Computed values

At the DFT (r2SCAN) level, Tl₆Ba₆Hf₄IrTa₇O₃₆ (space group P3m1) shows a ρ_calc of 9.67 g/cc, an energy relative to competing phases of 29 meV per atom and an atomisation energy per atom of 6.47 eV atom⁻¹.

At the DFT (r2SCAN) level, Li₇O₂ (space group Pmmn) shows a ρ_calc of 1.15 g/cc, an energy relative to competing phases of 53 meV per atom, an atomisation energy per atom of 3.13 eV atom⁻¹ and a total density of states (TDOS) at E_F of 0.14 per eV per atom.

At the r2SCAN+U level, BiMoO₃ (space group R3c) shows a ρ_calc of 8.57 g/cc and an energy relative to competing phases of 73 meV per atom.

According to DFT (r2SCAN), SrTiIrO₆ (space group P312) has a ρ_calc of 5.68 g/cc, an energy relative to competing phases of 39 meV per atom and an atomisation energy per atom of 5.60 eV atom⁻¹.

At the r2SCAN+rVV10 level, GaSn₃As₅ (space group P2₁) shows a ρ_calc of 6.17 g/cc, an energy relative to competing phases of 36 meV per atom, an atomisation energy per atom of 3.32 eV atom⁻¹ and a total density of states (TDOS) at E_F of 0.26 per eV per atom.

At the DFT (r2SCAN) level, Sc₇HfO₄N₄ (space group P4/mmm) shows a ρ_calc of 5.70 g/cc, an energy relative to competing phases of 72 meV per atom, an atomisation energy per atom of 6.75 eV atom⁻¹ and a total density of states (TDOS) at E_F of 0.27 per eV per atom.

According to DFT (r2SCAN), CaHfO (space group Cm) has a ρ_calc of 7.59 g/cc, an energy relative to competing phases of 57 meV per atom, an atomisation energy per atom of 5.85 eV atom⁻¹ and a total density of states (TDOS) at E_F of 0.24 per eV per atom.

At the r2SCAN+U level, CuNiO2 (space group I41/amd) shows a ρ_calc of 6.70 g/cc and an energy relative to competing phases of 39 meV per atom.

At the DFT (r2SCAN) level, GeTaN₃ (space group Pnma) shows a ρ_calc of 8.00 g/cc, an energy relative to competing phases of 62 meV per atom and an atomisation energy per atom of 5.93 eV atom⁻¹.

At the r2SCAN+rVV10 level, GeSe₃S (space group P1) shows a ρ_calc of 4.30 g/cc, an energy relative to competing phases of 25 meV per atom and an atomisation energy per atom of 3.23 eV atom⁻¹.

According to DFT (r2SCAN), Nd2TiVO6 (space group P2/c) has a ρ_calc of 6.67 g/cc and an energy relative to competing phases of 17 meV per atom.

According to r2SCAN+rVV10, YNi₄PSe₄ (space group P3m1) has a ρ_calc of 6.15 g/cc, an energy relative to competing phases of 168 meV per atom, an atomisation energy per atom of 4.54 eV atom⁻¹ and a total density of states (TDOS) at E_F of 0.29 per eV per atom.

According to DFT (r2SCAN), SnMo₂O₆ (space group P2₁/c) has a ρ_calc of 6.60 g/cc, an energy relative to competing phases of 14 meV per atom, an atomisation energy per atom of 5.52 eV atom⁻¹ and a total density of states (TDOS) at E_F of 0.13 per eV per atom.

At the DFT (PBEsol) level, Ti₄Mo (space group I4/m) shows a ρ_calc of 5.89 g/cc, an energy relative to competing phases of 21 meV per atom and a total density of states (TDOS) at E_F of 1.60 per eV per atom.

According to DFT (r2SCAN), PtCd (space group P4/mmm) has a ρ_calc of 15.00 g/cc, an atomisation energy per atom of 3.78 eV atom⁻¹ and a total density of states (TDOS) at E_F of 0.255 per eV per atom.

According to DFT (r2SCAN), Nd₂CuTiO₆ (space group P2₁/c) has a ρ_calc of 6.85 g/cc and an energy relative to competing phases of 27 meV per atom.

At the DFT (PBEsol) level, HfFeP (space group Pnma) shows a ρ_calc of 11.10 g/cc, an energy relative to competing phases of -137 meV per atom and a total density of states (TDOS) at E_F of 0.77 per eV per atom.

At the r2SCAN+rVV10 level, SrIr₂O₅ (space group P4₂/mnm) shows a ρ_calc of 9.39 g/cc, an energy relative to competing phases of 97 meV per atom, an atomisation energy per atom of 5.38 eV atom⁻¹ and a total density of states (TDOS) at E_F of 0.39 per eV per atom.

According to DFT (r2SCAN), cubic perovskite LaCuO₃ has a ρ_calc of 7.34 g/cc and an atomisation energy per atom of 5.52 eV atom⁻¹.

According to DFT (r2SCAN), Mn₂Ti₃N₅ (space group P4/nmm) has a ρ_calc of 5.48 g/cc, an energy relative to competing phases of 28 meV per atom, an atomisation energy per atom of 5.82 eV atom⁻¹ and a total density of states (TDOS) at E_F of 0.34 per eV per atom.

At the DFT (r2SCAN) level, LuOsPd (space group P1) shows a ρ_calc of 14.83 g/cc, an energy relative to competing phases of 81 meV per atom, an atomisation energy per atom of 6.12 eV atom⁻¹ and a total density of states (TDOS) at E_F of 0.67 per eV per atom.

According to DFT (r2SCAN), YW4B (space group Pmmn) has a ρ_calc of 14.07 g/cc, an energy relative to competing phases of 36 meV per atom and a total density of states (TDOS) at E_F of 0.39 per eV per atom.

According to DFT (r2SCAN), ZnTiN₂ (space group R-3m) has a ρ_calc of 5.98 g/cc, an energy relative to competing phases of 112 meV per atom and an atomisation energy per atom of 4.89 eV atom⁻¹.

At the r2SCAN+rVV10 level, ZnAl2TaS6 (space group Imma) shows a ρ_calc of 4.40 g/cc, an energy relative to competing phases of 55 meV per atom and an atomisation energy per atom of 4.76 eV atom⁻¹.

According to r2SCAN+rVV10, LaYHfSe₅ (space group P2₁/c) has a ρ_calc of 6.93 g/cc, an energy relative to competing phases of 138 meV per atom and an atomisation energy per atom of 5.47 eV atom⁻¹.

According to DFT (r2SCAN), HfTa₂C₂ (space group R-3m) has a ρ_calc of 14.13 g/cc, an energy relative to competing phases of -4 meV per atom, an atomisation energy per atom of 8.36 eV atom⁻¹ and a total density of states (TDOS) at E_F of 0.18 per eV per atom.

At the r2SCAN+rVV10 level, PtInS₄ (space group P-1) shows a ρ_calc of 4.80 g/cc, an energy relative to competing phases of 156 meV per atom and an atomisation energy per atom of 3.90 eV atom⁻¹.

At the r2SCAN+rVV10 level, Sb₂O (space group R-3m) shows a ρ_calc of 4.94 g/cc, an energy relative to competing phases of 458 meV per atom, an atomisation energy per atom of 3.13 eV atom⁻¹ and a total density of states (TDOS) at E_F of 0.13 per eV per atom.

According to r2SCAN+rVV10, Si3S7 (space group P1) has a ρ_calc of 2.13 g/cc, an energy relative to competing phases of 6 meV per atom and an atomisation energy per atom of 4.27 eV atom⁻¹.

At the DFT (r2SCAN) level, ZnWN₂ (space group P6₃mc) shows a ρ_calc of 10.91 g/cc, an atomisation energy per atom of 5.19 eV atom⁻¹ and a total density of states (TDOS) at E_F of 0.014 per eV per atom.

At the revTPSS level, ScPd₄Ga₃ (space group R3) shows a ρ_calc of 9.32 g/cc and a total density of states (TDOS) at E_F of 0.22 per eV per atom.

At the r2SCAN+U level, TiTaO3 (space group P-62m) shows a ρ_calc of 3.73 g/cc and an energy relative to competing phases of 258 meV per atom.